Simulation summary

Ti2Ta2Ru5Al (Amm2, No. 38), -1% uniaxial strain parallel to [001]
functional: GGA-PBEsol
strain energy per atom: 1.380 meV per atom
uniaxial tensile stress (negative in compression): -2.853 GPa

Pb5S3Te2 (R-3m, No. 166), +1.6% (0001) biaxial strain, out-of-plane dimension fixed
functional: MACE-MPA-0 (machine-learned potential)
strain energy per atom: 4.508 meV per atom
mean biaxial stress (tension positive): 1.442 GPa

TiSnS4 (Imma), +5.4% shear strain between [010] and [001]
functional: GGA-PBEsol
strain energy per atom: 6.385 meV per atom
τ: 1.764 GPa

TiSiC2 (P3m1, No. 156), under biaxial strain of +2% in the (0001) plane
functional: r2SCAN meta-GGA
strain energy per atom: 11.27 meV per atom
mean biaxial stress (tension positive): 7.457 GPa

WMoSe2Te2 (P-6m2, No. 187), under biaxial strain of +2.4% in the (0001) plane
functional: PBEsol0
remark: doubtful: it includes the strain energy of another functional's geometry
strain energy per atom: 25.20 meV per atom

NiAgCu2 (P2, No. 3), under biaxial strain of +3% in the (001) plane
functional: SevenNet-0 (machine-learned potential)
strain energy per atom: 13.61 meV per atom
mean biaxial stress (tension positive): 5.099 GPa

Hf2TiMoSi2 (P21/m, No. 11), under biaxial strain of +1.2% in the (010) plane
functional: MACE-MPA-0 (machine-learned potential)
strain energy per atom: 3.910 meV per atom
mean biaxial stress (tension positive): 3.104 GPa

AgTe (Pnma), -3.6% biaxial strain in the (001) plane
functional: PET-OMAD-S+D3(BJ) (machine-learned potential)
remark: doubtful: it relaxed to a cell whose proportions differ from the given one's by over 8%
strain energy per atom: 16.62 meV per atom
mean biaxial stress (tension positive): -3.084 GPa

Hf4AlN3 (P63/mmc, No. 194), under biaxial strain of +0.5% in the (0001) plane
functional: PET-OMAD-S (machine-learned potential)
strain energy per atom: 0.685 meV per atom
mean biaxial stress (tension positive): 1.621 GPa

HgZn3Se2Te2 (Pmm2), -1% biaxial strain in the (001) plane
functional: Stillinger-Weber (force field)
strain energy per atom: 1.400 meV per atom
mean biaxial stress (tension positive): -0.853 GPa

Fe3Co2Ni (P4/mmm, No. 123), +1% uniaxial strain parallel to [001]
functional: EAM (force field)
strain energy per atom: 0.207 meV per atom
uniaxial tensile stress (negative in compression): 0.546 GPa

IrO2 (iridium(IV) oxide), two-dimensional crystal, under an in-plane biaxial strain of +2%
functional: r2SCAN meta-GGA
remark: doubtful
strain energy per atom: 14.74 meV per atom